First-principles data

| compound | space group | system | theory | remark | result |
|---|---|---|---|---|---|
| rhombohedral CsErS2 | R-3m, rhombohedral | - | DFT (PBEsol) | - | lowest ω_opt(Γ) (< 0 if imaginary) 56.48 cm-1 |
| monoclinic BiSbV2O8 | P2, monoclinic | - | DFT (PBEsol) | - | formation energy from the elements -1.95 eV/atom |
| rhombohedral Cs2AuBr | R3m, rhombohedral | - | SCAN+rVV10 | - | formation energy from the elements -1.22 eV/atom |
| cubic PdAu7 | Fm-3m, cubic | - | DFT (PBEsol) | - | lowest ω_opt(Γ) (< 0 if imaginary) 61.52 cm-1 |
| rhombohedral ScCuSe2 | R-3m, rhombohedral | - | rev-vdW-DF2 | without LO-TO splitting | highest-frequency Γ mode without LO–TO splitting 314 cm-1 |
| tetragonal Hf2Au3 | P4/nmm, tetragonal | in the unit cell of Ti2Au3 | DFT (r2SCAN) | - | lowest ω_opt(Γ) (< 0 if imaginary) 52.45 cm-1 |
| cubic LaAg5 | F-43m, cubic | - | MACE-MPA-0 (machine-learned potential) | without LO-TO splitting | highest-frequency Γ mode without LO–TO splitting 195 cm-1 |
| rhombohedral Lu2RhNi3 | R-3m, rhombohedral | - | DFT (PBEsol) | - | average volume per atom 14.8 Å3/atom |
| tetragonal LiCuSc2S4 | I-42m, tetragonal | - | DFT (PBEsol) | - | elastic stiffness c33 60.25 GPa; elastic stiffness c44 14.42 GPa; Poisson's ratio (Voigt–Reuss–Hill average) 0.403; longitudinal sound velocity vl (polycrystalline) 5.028 km/s; isotropic aggregate VS 2.030 km/s; θD from the mean sound velocity 247.4 K |
| orthorhombic AgZrZn2 | Amm2, orthorhombic | in the unit cell of MgZrZn2 | BEEF-vdW | - | theoretical E_gap 0.00 eV |
| orthorhombic Ta5Al | Cmmm, orthorhombic | - | HISS | - | lowest ω_opt(Γ) (< 0 if imaginary) 72.08 cm-1 |
| rhombohedral Ti4Pt | R-3m, rhombohedral | - | DFT (PBEsol) | - | lowest ω_opt(Γ) (< 0 if imaginary) 146.7 cm-1; phonon-limited basal-plane resistivity at 300 K 55.88 μΩ·cm; ρph(300 K) along c 61.38 μΩ·cm; electron-phonon interaction constant lambda 0.686; mean free path of electrons at 300 K 2.076 nm |